First-principles data

crystal, space group, theory, result
hexagonal Bi₂RuSn₆, P-62m, r2SCAN+rVV10, Bi 6s PDOS per atom integrated over occupied states 1.8; barycentre of the filled part of the Bi 6s band referenced to the Fermi energy -10.84 eV; Bi 6p PDOS per atom integrated over occupied states 3.0; barycentre of the filled part of the Bi 6p band referenced to the Fermi energy -3.06 eV
orthorhombic ordered MgSe₀.₈S₀.₂, Immm, r2SCAN, Se 4p PDOS per atom integrated over occupied states 5.4; centroid of the occupied Se 4p PDOS (E_VBM = 0) -2.18 eV; S 3p PDOS per atom integrated over occupied states 5.5; centroid of the occupied S 3p PDOS (E_VBM = 0) -2.51 eV